{"compound": "ordered Cd0.2Hg0.4Zn0.4Se", "space_group": "F222", "method": "DFT-r2SCAN", "unit-cell parameter a [Å]": 5.927, "unit-cell edge length b [Å]": 5.928, "unit-cell parameter c [Å]": 30.18}
{"compound": "MoO3-II", "system": "phosphorus substituting for molybdenum (PMo), 1 out of 8", "method": "r2SCAN+rVV10", "unit-cell parameter a [Å]": 3.882, "unit-cell edge length b [Å]": 3.613, "unit-cell parameter c [Å]": 7.517, "average distance from the impurity site to the 4 nearest atoms [Å]": 1.551, "per-atom volume change ΔV/V_0 [%]": 3.799}
{"compound": "Ca3CrN3", "space_group": "Cmcm", "system": "(001) surface, 5.0 Å film", "method": "DFT (LDA)", "net magnetization [μB per atom]": 0.1}
{"compound": "Mg4Pt2Ga3", "system": "thin film exposing the (100) face, thickness t ≈ 14 Å (ordered-cell indices), Li substitution at the outermost Mg sites", "method": "rVV10", "work function Φ [eV]": 3.2}
{"compound": "Ca2H3Br", "space_group": "P-3m1", "system": "neutral bromine vacancy (VBr), 54-atom supercell, referenced to the pure elements", "method": "DFT (LDA)", "remark": "doubtful: it includes the strain energy of another functional's geometry", "defect formation energy [eV]": 5.0}
{"compound": "PbO2", "space_group": "Pnma", "system": "aluminum substituting for lead (AlPb), 1 out of 8", "method": "DFT-r2SCAN", "unit-cell parameter a [Å]": 8.192, "unit-cell edge length b [Å]": 3.430, "unit-cell parameter c [Å]": 5.577, "average distance from the impurity site to the 7 nearest atoms [Å]": 2.101, "per-atom volume change ΔV/V_0 [%]": -2.220}
{"compound": "W6Ag", "space_group": "C2/m", "method": "DFT-r2SCAN", "unit-cell parameter a [Å]": 9.490, "unit-cell edge length b [Å]": 4.498, "unit-cell parameter c [Å]": 5.296, "density [g/cm3]": 17.88, "average nearest-neighbor distance [Å]": 2.708, "lattice angle β of the conventional cell [deg]": 95.88}
{"compound": "TiAg2Al", "system": "(110) film, about 8 Å thick, with Nb for the outermost Ti", "method": "DFT-PBEsol", "work function Φ [eV]": 4.4}